First-principles data

We ran HSE06 ΔSCF on r2SCAN+rVV10 geometries on an O atom (bonded to H and O) of intact adsorbed H2O2 on bare In0.5Ga0.5As(110) (coverage 0.69 per nm²) (remark: not checked against measurements; the alloy is an ordered stand-in; at best metastable, as a reacted form is lower; less sure, as electrons probably drifted into a level that the hole pulls down) and found that its core-level O 1s binding-energy shift (relative to O bonded to H and O in gaseous H2O2) is -2.84 eV. We ran r2SCAN+rVV10 on a gain peak (mostly the antisymmetric C-H stretch of CH3 bonded to C) in the infrared difference spectrum (after less before, reacting groups only, field normal to the surface, 20 cm-1 line width) of the step Ge-H* + Hf(NEtMe)4 → Ge-NEtMe* + HfH(NEtMe)3 on dimerized Ge(100) slab (2×1 reconstruction, one terminal H per dimer atom) (simulation cell of 1.3 nm²) (remark: the product may have lower forms) and found that its harmonic wavenumber is 3100 cm-1. We ran HSE06 on substitutional scandium on the silicon site complexed with substitutional boron on the silicon site in 4H-silicon carbide (4H polytype, charge -1, spin 1/2, on the hexagonal site of Si and the quasi-cubic site of Si, about Cs symmetry, nucleus: C with 4 Si at 1.87 to 1.90 Å, 2.81 Å from the atom with the most spin, mean of 2 alike) and found that its isotropic ¹³C hyperfine coupling a is 17.4 MHz, its axial ¹³C hyperfine coupling b (A∥ = a + 2b) is 5.48 MHz, its net spin on the atom (in its Voronoi cell) is 0.049 electrons, its net s spin on the atom (in its PAW sphere) is 0.003 electrons and its net p spin on the atom (in its PAW sphere) is 0.029 electrons. We ran LC-ωPBE-D3(BJ)/SMD//B3LYP-D4 on aqueous Sn-O scission with HF as the etching species (Sn(OH)$_{3}$-OSn(OH)$_{3}$ cluster for SnO$_{2}$) (explicit solvation by 6 further H2O, 1 mol dm⁻³ etchant, mechanism in which the metal first coordinates the new ligand) (remark: this method missed its lab check; the change with temperature is unreliable; the vibrations don't confirm a saddle; the metal has fewer neighbors than in many solids, so may react far more easily than its film; the metal may hold too few waters; ωB97M-V's barriers on metals are below measured ones; forms with a further bridge, which can be much lower, were left out) and found that its log10 of the Eyring rate per bond in s⁻¹ (80 °C, 1 mol/L of etchant) is 4.6. We ran rev-vdW-DF2 on CH$_{2}$C(O)CHCC* → CHC(O)CHCC* + H* on Al/Ru-terminated RuAl(110) (remark: this method missed its lab check) and found that its activation barrier from the adsorbed reactant is 0.76 eV. We ran r²SCAN on Sb migration along the hcp Ru (11$\bar{2}$2)[1$\bar{1}$00] symmetric tilt GB (remark: this method missed its lab check) and found that its energy of the substitutional Sb above the most stable state of Sb there is 0.00 eV and its energy of the pair of substitutional Sb and a vacancy on Ru sites above the most stable state of Sb there is 1.74 eV. When a recoiling N atom in GaN (gallium nitride) (P6$_{3}$mc) (wurtzite, PKA bonded to 4 Ga, 192-atom supercell at 0 K, launched away from a bonded neighbor about 3° off that bond axis, 68° from the direction to a bonded neighbor, 107° from the c axis, impact parameter 1.4 Å with the N atom 4.3 Å ahead, single trajectory at a PKA energy of 17.2 eV) is calculated with r2SCAN molecular dynamics, the distance of the struck atom from its site (at 2.92 fs) is 0.44 Å, the distance of the struck atom from its site (at 3.66 fs) is 0.55 Å, the distance of the struck atom from its site (at 5.14 fs) is 0.77 Å, the distance of the struck atom from its site (at 8.24 fs) is 1.19 Å, the distance of the struck atom from its site (at 11.57 fs) is 1.60 Å and the distance of the struck atom from its site (at 17.44 fs) is 2.18 Å. We ran r²SCAN on interstitial Be at the perfect screw dislocation in Si (silicon) (Fd$\bar{3}$m) (Burgers vector 1/2⟨110⟩, line along ⟨110⟩, core structure: glide set, reconstructed with a double period, one defect per 15.4 Å of line) (remark: this method missed its lab check; the clean core has a lower form, which was corrected for) and found that its binding energy to the dislocation (positive if they attract, Fermi level at mid-gap, charge 0 at the core and +1 in the bulk) is 1.05 eV, its binding energy to the dislocation (positive if they attract, charge +1) is 0.85 eV and its binding energy to the dislocation (positive if they attract, charge 0) is 1.21 eV.